Calculated properties

Crystal; Symmetry; Method; Result
Ta₄MoSe₁₀ (tantalum molybdenum selenide); Cm, #8; r2SCAN+rVV10; "elastic constant C44 32.2 GPa; elastic constant C55 49.7 GPa; elastic constant C66 41.5 GPa; elastic constant C15 -31.9 GPa; elastic constant C25 -18.4 GPa; elastic constant C35 -30.4 GPa"
Cu-Ag-Ga compound CuAgGa₄; P4/mmm, #123; r2SCAN meta-GGA; "elastic constant C11 119 GPa; elastic constant C12 48.3 GPa; elastic constant C13 66.7 GPa; elastic constant C33 98.4 GPa; elastic constant C44 37.2 GPa; elastic constant C66 19.1 GPa"
LaPtO₃ (lanthanum platinum oxide); Pbcm, #57; r2SCAN meta-GGA; "elastic constant C11 150 GPa; elastic constant C12 72.6 GPa; elastic constant C13 96.0 GPa; elastic constant C22 159 GPa; elastic constant C23 88.0 GPa; elastic constant C33 286 GPa"
Ta-Mn compound TaMn₃; P3m1, #156; r2SCAN meta-GGA; "elastic constant C11 239 GPa; elastic constant C12 18.1 GPa; elastic constant C13 44.3 GPa; elastic constant C33 277 GPa; elastic constant C44 94.4 GPa; elastic constant C14 1.5 GPa"
Sr₂LaF₈ (strontium lanthanum fluoride); Immm, #71; r2SCAN meta-GGA; "elastic constant C44 37.2 GPa; elastic constant C55 16.8 GPa; elastic constant C66 48.1 GPa"
Ni₂AlSi₂ (nickel aluminum silicide); P3̄m1, #164; r2SCAN meta-GGA; "elastic constant C11 267 GPa; elastic constant C12 135 GPa; elastic constant C13 98.2 GPa; elastic constant C33 334 GPa; elastic constant C44 52.6 GPa; elastic constant C14 -21.1 GPa"
Ba1 C1 F2 Mn1 O3; P6₃/m, #176; r2SCAN+U; "elastic constant C11 131 GPa; elastic constant C12 67.5 GPa; elastic constant C13 35.4 GPa; elastic constant C33 86.4 GPa; elastic constant C44 32.5 GPa"
Sc-Ta-Co compound Sc₃TaCo₄; P4/mmm, #123; r2SCAN meta-GGA; "elastic constant C11 231 GPa; elastic constant C12 79.7 GPa; elastic constant C13 68.2 GPa; elastic constant C33 226 GPa; elastic constant C44 71.9 GPa; elastic constant C66 75.6 GPa"